When a selenium substitutional on nitrogen in tetragonal Hf5BN4 [I4/m] (1 in 12) is calculated with GGA-PBEsol, the ΔE_sub is 4.09 eV.
We ran r2SCAN+SOC on the (010) surface plane of orthorhombic Pd3Au4 [Immm] (7.9 Å film) and found that its mean density of states in a window of roughly ±0.2 eV centred on EF is 0.604 states/eV per atom.
We ran GGA-PBEsol on the (110) surface plane of cubic BaSrPdAg [F-43m] (10.8 Å film) and found that its surface energy σ is 0.48 J m⁻².
We ran MACE-MPA-0 (machine-learned potential) on a molybdenum substitutional on iron in rhombohedral MnFe3Si4 [R3] (1 in 12) and found that its ΔE_sub is 0.73 eV.
We ran HSE on RuFeIr3 [C2/m] and found that its calculated energy band gap is 0.00 eV.
We ran HISS on the (110) surface of SrCaAg [C2/m] (4.0 Å film) and found that its work function φ is 2.60 eV.
We ran GGA-PBEsol on hexagonal MnFe2Ni [P-6m2] (remark: doubtful) and found that its mean density of states in a window of roughly ±0.4 eV centred on EF is 1.257 states/eV per atom, its electron spin polarization in an energy window around EF is -13.28 % and its largest local spin magnetic moment μ_spin is 0.883 μB.
When a tungsten substitutional on vanadium in tetragonal Ti3VC2N2 [P4/mmm] (1 in 4) is calculated with PET-OMAD-S (machine-learned potential), the ΔE_sub is 1.20 eV.